DFT results

Task: estimate the r²SCAN result for a neutral N vacancy in Fe7GaN2 (Fm-3m) (40-atom cell) (remark: doubtful).
Answer: net magnetic moment of the simulation cell (spin only) 72.12 μ_B

Q: What does SCAN give for a neutral yttrium-site vacancy (V_Y) in rhombohedral YLiPo2 (R-3m) (28-atom cell) (remark: doubtful: the moment doesn't fit the electron count, so bands are partly filled on this k-mesh)?
A: The net magnetic moment of the simulation cell (spin only) is 1.685 μ_B and the largest single-site spin moment (m_max) is 0.126 μ_B.

Q: What does BEEF-vdW give for a neutral gadolinium-site vacancy (V_Gd) in cubic InCu4Gd (F-43m) (24-atom cell) (remark: doubtful)?
A: The net magnetic moment of the simulation cell (spin only) is 21.55 μ_B and the largest single-site spin moment (m_max) is 6.785 μ_B.

Q: What does r²SCAN give for substitutional phosphorus on the selenium site (P_Se) in antifluorite Na2Se (1 in 8)?
A: The net magnetic moment of the simulation cell (spin only) is 1.001 μ_B and the largest single-site spin moment (m_max) is 0.335 μ_B.